{"compound": "amorphous In-Ga-Zn oxide (In:Ga:Zn = 1:3:6)", "system": "Zn atom (neighbours O at 1.90, 1.96, 2.03 and 2.06 Å; nearest metal Ga at 2.75 Å; 2.36 Å from the defect) at interstitial H (charge +1; as a hydroxyl; nearest metals Zn at 2.4 Å, Zn at 2.4 Å, Zn at 2.6 Å, Ga at 2.8 Å and Zn at 2.8 Å)", "method": "HSE06 on r2SCAN geometries", "remark": "such values missed their lab check; a learned potential made the glass; includes a lasting rearrangement of the glass; the sign means little, as η is near 1", "⁶⁷Zn quadrupolar coupling constant C_Q [MHz]": 23.8, "η (EFG)": 0.97}
{"compound": "a-InZnO (In:Zn = 1:2)", "system": "Zn atom (bonded to 4 O; 3.18 Å from the defect) at interstitial H (charge -1; as a hydroxyl; nearest metals Zn at 2.5 Å, Zn at 2.6 Å, Zn at 2.7 Å, Zn at 2.8 Å and Zn at 2.9 Å)", "method": "r2SCAN", "remark": "such values missed their lab check; a learned potential made the glass; it may ionize in a larger cell; metals trap two of the electrons, and in HSE06 such forms are almost never as stable as charge +1; includes a lasting rearrangement of the glass", "⁶⁷Zn quadrupolar coupling constant C_Q [MHz]": -3.8, "η (EFG)": 0.64}
{"compound": "amorphous 1:4:1 indium-gallium-zinc oxide", "system": "Zn atom (bonded to 5 O at 1.94 to 2.37 Å), quenched, defect-free, sample ID 8", "method": "HSE06 on r2SCAN geometries", "remark": "such values missed their lab check; a learned potential made the glass; the sign means little, as η is near 1", "⁶⁷Zn quadrupolar coupling constant C_Q [MHz]": -20.5}
{"compound": "amorphous In-Zn oxide (In:Zn = 1:5)", "system": "Zn atom (bonded to 4 O; 1.85 Å from the defect) at an O vacancy (charge +2; the missing O was bonded to 4 Zn; nearest metals Zn at 1.9 Å, Zn at 1.9 Å, Zn at 2.1 Å, Zn at 2.3 Å and Zn at 3.4 Å)", "method": "LAK on r2SCAN geometries", "remark": "such values missed their lab check; a learned potential made the glass; includes a lasting rearrangement of the glass", "⁶⁷Zn quadrupolar coupling constant C_Q [MHz]": 16.8}
{"compound": "a-GaZnO (Ga:Zn = 1:5)", "system": "Zn atom (bonded to 4 O at 1.93 to 2.12 Å), quenched, defect-free, sample ID 6", "method": "HSE06 on r2SCAN geometries", "remark": "such values missed their lab check; a learned potential made the glass", "⁶⁷Zn quadrupolar coupling constant C_Q [MHz]": 24.9}
{"compound": "a-GaZnO (Ga:Zn = 1:1)", "system": "Zn atom (bonded to 3 O and 1 H; to 4 O without the defect; 1.73 Å from the defect) at an O vacancy holding one H (charge -1; as H on metal; the missing O was bonded to 2 Ga and 1 Zn; nearest metals Ga at 1.2 Å, Ga at 1.7 Å, Zn at 2.7 Å, Ga at 3.5 Å and Zn at 3.6 Å)", "method": "r2SCAN", "remark": "such values missed their lab check; a learned potential made the glass; metals trap two of the electrons", "⁶⁷Zn quadrupolar coupling constant C_Q [MHz]": 19.7, "η (EFG)": 0.23}
{"compound": "a-GaZnO (Ga:Zn = 1:2)", "system": "Zn atom (neighbours O at 1.97, 2.02, 2.13 and 2.24 Å; H at 1.64 Å; nearest metal Zn at 2.57 Å; 1.64 Å from the defect) at interstitial H (charge -1; as H on metal; nearest metals Zn at 1.6 Å, Zn at 1.7 Å, Zn at 2.3 Å, Zn at 2.5 Å and Ga at 2.9 Å)", "method": "LAK on r2SCAN geometries", "remark": "such values missed their lab check; a learned potential made the glass; usually not the lowest form at this charge", "⁶⁷Zn quadrupolar coupling constant C_Q [MHz]": -14.7, "η (EFG)": 0.41}
{"compound": "a-InZnO (In:Zn = 2:1)", "system": "Zn atom (neighbours O at 1.97, 1.98 and 2.01 Å; H at 1.78 Å; nearest metal Zn at 3.00 Å; 1.78 Å from the defect) at an O vacancy with one H 2.7 Å away (charge -1; as H on metal; the missing O was bonded to 3 In and 1 Zn; the metals nearest to the vacant site are In at 1.5 Å, In at 2.1 Å, Zn at 2.2 Å, In at 2.4 Å and In at 3.7 Å)", "method": "LAK on r2SCAN geometries", "remark": "such values missed their lab check; a learned potential made the glass; it may ionize in a larger cell; metals trap two of the electrons, and in HSE06 such forms are almost never as stable as charge +1", "⁶⁷Zn quadrupolar coupling constant C_Q [MHz]": 23.6, "η (EFG)": 0.42}